Computed values

compound, symmetry, system, theory, remark, result
"m-ZrO2 (010) slab in vacuum (P21/c, 6 cation layers)", -, adsorbate density 2 H2O/27 Å² on each face, one-shot HSE06 on r2SCAN+rVV10 orbitals and geometries, not checked against measurements; sensitive to the arrangement of H; the k-mesh can miss a band edge, "mean ionization potential (IP) of the top and bottom surfaces 6.88 eV; depth of the conduction band minimum below the vacuum level, averaged over both faces 1.43 eV"
gas-phase dissociative electron attachment e⁻ + SnCl3(OMe) → SnCl3 + OCH3⁻, -, -, CCSD(T)//ωB97X-D3(BJ), not checked against measurements, thermochemical onset at 0 K 1.68 eV
"amorphous Si46N32C26H28 (SiCN:H, [H] = 21 at.%)", -, "reaction Si-H + HBr → Si-Br + H2 of one molecule with one Si-H bond, at one 1.49 Å Si–H bond picked for a low product, with the attacked Si bonded to 1 H, 2 N and 1 C, and the leaving H to 1 Si", rev-vdW-DF2 on r2SCAN+rVV10 geometries, not checked against measurements; the glass is a bond-switching model; this glass's gap and easiest reactions may be those of defects, energy of the molecular precursor state relative to the gas-phase molecule plus the empty glass -0.04 eV
amorphous indium gallium zinc oxide with an atomic ratio of In:Ga:Zn = 3:1:1, -, "O atom (neighbours Zn at 1.91 Å (which has 4 O), In at 2.04 Å (4 O), In at 2.11 Å (5 O); 2.33 Å from the defect) at an O vacancy (charge 0; the missing O was bonded to 2 In and 2 Zn; nearest metals Zn at 1.5 Å, In at 1.9 Å, In at 2.3 Å, Zn at 2.3 Å and Zn at 3.5 Å), spectral broadening 1 eV, measured ZnO peak used as the energy calibration standard", r2SCAN with half a core hole, not checked against measurements; a learned potential made the glass; it may ionize in a larger cell, O K-edge σ_abs at peak 1 of 3 1.20 Mb; oxygen K-edge photoabsorption cross section at peak 2 of 3 0.60 Mb; O K-edge absorption cross section at the 3rd of 3 peaks 0.50 Mb
interstitial O atom in the vicinity of the a-Al2O3/a-SiO2 interface, -, "on the amorphous Al2O3 side of interface 1 at 3.4 Å, 1 O + 1 Si neighbours in the +1 state and 2 Si in the -2 state", HSE06, one site in one model; the defect moves or rebonds away from this site; its depth differs with its charge; this method missed its lab check; includes rebonding, "vertical transition level relative to the a-Al2O3 valence band maximum, q = +1 → 0 3.21 eV; structural relaxation energy after vertical charging, q = +1 to q = 0 2.38 eV; 1D configuration coordinate offset ΔQ, charge states +1/0 18.8 amu^½ Å"
surface step SiH2I2* → SiHI2* + H* on the Ni termination of δ-Ni2Si(100) (cell axes b < a < c) covered beforehand with 5.7 CO per nm², -, surface cell area 1.05 nm², harmonic transition-state theory on rev-vdW-DF2, "this method missed its lab check on clean surfaces' barriers; the layer rearranges into a higher form than its reference, and a lower one may exist; it may split as it lands; no saddle was found on the path", log10 of the forward rate coefficient in s⁻¹ at 200 °C 13.0; log10 of the forward rate coefficient in s⁻¹ at 300 °C 13.0; log10 of the forward rate coefficient in s⁻¹ at 400 °C 13.1
reaction MoH2Cp2* → MoH2(cyclo[CCHCHCHCH])(Cp)* + H* on Mo(110) precovered with 6.8 O per nm², -, surface cell area 1.75 nm², harmonic transition-state theory on RPBE//rev-vdW-DF2, "an adsorbate's ring lies on the surface, and has nearly left its metal; may be too fast, as any rise to the separated fragments isn't counted", log10 of the forward rate coefficient in s⁻¹ at 200 °C 0.3; log10 of the forward rate coefficient in s⁻¹ at 300 °C 2.5; log10 of the forward rate coefficient in s⁻¹ at 400 °C 4.2
GaN, -, "Al–Mn complex (Al_Ga–Mn_Ga), charge +1, spin 3/2, about C1 symmetry, nucleus: Mn with 4 N at 1.87 to 1.93 Å, part of the defect and with the most spin", DD-PBE0 on HSE06 geometries, "not checked against measurements; the sign means little, as η is near 1", nuclear quadrupole coupling constant of ⁵⁵Mn 70.6 MHz
reaction Al(EtCp)I2* → AlI2* + (EtCp)* on Al-terminated Ni2Al3(10-11), -, -, r2SCAN+rVV10//rev-vdW-DF2, "the same calculation in rev-vdW-DF2 missed its lab check; an adsorbate's ring lies on the surface, and has nearly left its metal", "ETS − EIS, with the adsorbed reactant as initial state 0.39 eV"
gaseous CuCl(py), -, name: chloro(pyridine)copper, CCSD(T)//ωB97X-D3(BJ), not checked against measurements, vertical ionisation energy (VIE) 8.82 eV; adiabatic IP 8.77 eV; vertical first electron affinity 0.49 eV; adiabatic electron affinity (AEA) 0.81 eV; anion VDE 0.86 eV
the reaction CH3CH2I* → C2H5* + I* on Ru(0001) precovered with 2.5 acac per nm², -, "1.59 nm² cell, acac: acetylacetonate", optB88-vdW//rev-vdW-DF2, the same calculation in rev-vdW-DF2 missed its lab check on clean surfaces' barriers, "ETS − EIS, with the adsorbed reactant as initial state 0.41 eV; reverse reaction barrier with respect to separately adsorbed products 1.48 eV"
a-HfO2/a-In2O3 stack, -, "O vacancy with added N (charge -1; at the interface; nearest its centre are N at 0.0 Å, Hf at 2.1 Å and Hf at 2.1 Å) in a stack", PBEsol on HSE06 geometries, atoms' shifts narrowly missed their lab check; one small model of the interface, "initial-state O 1s core-level shift (CLS) in binding energy due to the defect for a single atom at 2.9 Å from its centre (lower in value of 2 inequivalent sites there) -0.24 eV; defect-induced initial-state O 1s binding-energy shift for one atom 2.9 Å from the defect center (higher-valued of 2 site types at that distance) -0.16 eV; defect-induced O 1s core-level binding-energy shift without final-state effects, for an individual atom 3.0 Å from the defect centre -0.22 eV; defect-induced O 1s core-level binding-energy shift without final-state effects, for an individual atom 3.1 Å from the defect centre -0.20 eV; defect-induced O 1s XPS binding energy shift in the initial-state approximation, averaged over 2 atoms located 3.2 Å from the center of the defect -0.14 eV; initial-state O 1s core-level shift (CLS) in binding energy due to the defect for a single atom at 3.3 Å from its centre (lower in value of 2 inequivalent sites there) -0.25 eV"
amorphous indium gallium zinc oxide with an atomic ratio of In:Ga:Zn = 3:1:2, -, "Ga atom (bonded to 4 O; 3.60 Å from the defect) at an O vacancy (charge 0; the missing O was bonded to 2 In, 1 Ga and 1 Zn; nearest metals In at 1.7 Å, Ga at 1.8 Å, In at 2.7 Å, Zn at 2.7 Å and Ga at 3.6 Å)", r2SCAN, not checked against measurements; a learned potential made the glass; with the core hole its sign may differ, initial-state Ga 1s binding energy relative to the average for gallium in the defect-free film 0.14 eV; initial-state ΔBE(Ga 1s) vs. the same atom without the defect -0.17 eV
amorphous indium gallium zinc oxide with an atomic ratio of In:Ga:Zn = 2:3:1, -, "O atom (bonded to 1 In and 2 Ga; 3.27 Å from the defect) at an O vacancy with one H 2.6 Å away (charge -1; as H on metal; the missing O was bonded to 3 In; the metals nearest to the vacant site are In at 1.5 Å, In at 2.0 Å, In at 2.3 Å, Ga at 3.1 Å and Zn at 3.2 Å)", LAK on r2SCAN geometries, "such values missed their lab check; a learned potential made the glass; metals trap two of the electrons, and in HSE06 such forms are almost never as stable as charge +1", ¹⁷O quadrupole coupling C_Q (eQV_zz/h) 4.18 MHz
amorphous Ru65Nb35 (a-Ru65Nb35), -, prepared by the melt-quenching technique, r2SCAN on PBEsol geometries, a learned potential made the glass, approximate Ru contribution to the projected density of states at the Fermi level 74 %; approximate Nb contribution to the projected density of states at the Fermi level 26 %
Zn4SeS3, P-43m, "interstitial Fe, an ordered alloy", r2SCAN with HSE06 band edges, a lower state may be missing; a further charge may be stable; a charge may not be stable, most positive thermodynamically stable charge state 3 e
CH3CH(CH2)CH3 on Al-terminated NiAl(100), -, -, rev-vdW-DF2, -, net QTAIM charge on the adsorbate -0.81 e; work function change upon adsorption at one adsorbate per 1.0 nm² -0.27 eV; highest harmonic wavenumber of the adsorbate 2997 cm-1
the reaction Al(CH3CH(CH2)CH3)* → Al* + CH3CH(CH2)CH3* on Al/Cu-terminated θ-CuAl2(101), -, -, r2SCAN+rVV10//rev-vdW-DF2, the same calculation in rev-vdW-DF2 missed its lab check, "ETS − EIS, with the adsorbed reactant as initial state 0.80 eV"
interstitially incorporated Mo in amorphous TeO2, -, "q = +3, mean over supercells", r2SCAN, not checked against measurements; a learned potential made the glass; a lower path may be missing; a saddle is unconfirmed, barrier for 10 Å migration out of its deepest site 4.15 eV
C at the Σ19 (116)[1-10] symmetric tilt grain boundary in bcc W, -, 1 solute atom per 0.62 nm², PBEsol, the same calculation in r2SCAN missed its lab check, impurity segregation energy at the preferred site with respect to an interstitial position in bulk W (negative = exothermic) -2.83 eV
"SiH2I/CoSi(100) adsorption system (Co/Si-terminated, 20.5 Co/nm² preadsorbed)", -, surface cell area 1.17 nm², RPBE//rev-vdW-DF2, the same calculation in rev-vdW-DF2 missed its lab check on clean surfaces; an adsorbed state may be short-lived, "formation energy E_f with respect to gaseous SiH4, HI and H2 -2.17 eV; adsorption energy relative to that on the clean surface (positive = destabilized) -0.38 eV"
"Si(110), with one H on each top Si atom", -, "etch step Cl2(g) → Cl (held as an anion, near the surface but with no covalent bond to it) + Cl (on the site's neighbour Si), with the surface's Si-Si parted, and Si-H formed (the first reaction of Cl2 near the Si-Si chain bond of (*Si)(*SiH)2SiH), 1.25 nm² cell", r2SCAN+rVV10, this method missed its lab check on barriers; a lower path may exist; another bond may react more easily; the path was followed in a higher electronic state, "activation energy from the adsorbed state 0.74 eV; relative TS energy (separated reactants = 0) 0.54 eV; backward activation energy Ea,b 0.39 eV; overall energy barrier (largest rise from any state to a later one) 0.74 eV"
"Si-doped AlP (F-43m, 6.25% of Al sites substituted, 1.5×10²¹ cm⁻³)", -, "periodic dopants in charge state q = 0, undoped lattice parameters from r2SCAN, w/o SOC", HSE06 on r2SCAN geometries, this method missed its lab check, EF − EV 2.707 eV; m*_opt (electrons) 0.464 m0; unscreened free-carrier plasma energy 2.13 eV
"fluorinated monoclinic HfO2(-111), with 18.3 F per nm², after 4.6 exchanges per nm² of O for 2 F", -, "one impact of a neutral 25 eV Ar atom, incident along the normal, aimed at a point 0.1 Å from the highest Hf atom, on a line that passes 1.35 Å from F 1.2 Å above the top and 1.67 Å from F 1.0 Å above the top, slab at 0 K", PBEsol on r2SCAN geometries, "not checked against measurements; one trajectory, not a mean", residual energy change ΔE (relaxed slab and departed species at rest minus unperturbed slab and free projectile) 1.61 eV